Calculated properties

We ran LAK on ordered NiGe0.5Si0.5 (Pmc21) (remark: doubtful) and found that its mean density of states in a window of roughly ±0.2 eV centred on E_F is 0.248 states/eV per atom.